First-principles data

At the LDA level, ZrRuSb [F-43m] shows a near-Fermi-level density of states (DOS, window half-width ≈ 0.4 eV) of 1.095 states/eV per atom.
According to HSE12s, LiAg2AlF6 [Fm-3m] has a computed direct gap Eg,dir of 5.324 eV.